{"compound": "WMo2AlN4", "space_group": "P3m1", "method": "DFT-PBEsol", "remark": "without LO-TO splitting", "highest phonon wavenumber at q = 0 (without LO–TO splitting) [cm-1]": 785}
{"compound": "Au4AgIn", "space_group": "C2/m", "system": "+0.8% uniaxial strain along [001]", "method": "DFT-PBEsol", "remark": "without LO-TO splitting", "highest phonon wavenumber at q = 0 (without LO–TO splitting) [cm-1]": 158}
{"compound": "ordered BeCdZn0.5Hg0.5S3", "space_group": "Cm", "system": "strained +0.75% in shear between [100] and [010]", "method": "DFT-PBEsol", "remark": "without LO-TO splitting", "highest phonon wavenumber at q = 0 (without LO–TO splitting) [cm-1]": 599}
{"compound": "WRu3", "space_group": "Cmmm", "system": "lattice parameters set to WMo3 values", "method": "DFT-PBEsol", "remark": "without LO-TO splitting", "highest phonon wavenumber at q = 0 (without LO–TO splitting) [cm-1]": 152}
{"compound": "BaZnTe2O7", "space_group": "Ama2", "system": "biaxial ε_∥ = -1%, (001) plane", "method": "MACE-MPA-0 (machine-learned potential)", "remark": "without LO-TO splitting", "highest phonon wavenumber at q = 0 (without LO–TO splitting) [cm-1]": 745}
{"compound": "IrWO5", "space_group": "Amm2", "method": "DFT-PBEsol", "remark": "without LO-TO splitting", "highest phonon wavenumber at q = 0 (without LO–TO splitting) [cm-1]": 943}
{"compound": "Ge2Sn", "space_group": "I-4m2", "method": "DFT-r2SCAN", "remark": "without LO-TO splitting", "highest phonon wavenumber at q = 0 (without LO–TO splitting) [cm-1]": 258}
{"compound": "ordered Ga0.75Al0.25N", "space_group": "I-42m", "method": "DFT-r2SCAN", "remark": "without LO-TO splitting", "highest phonon wavenumber at q = 0 (without LO–TO splitting) [cm-1]": 717}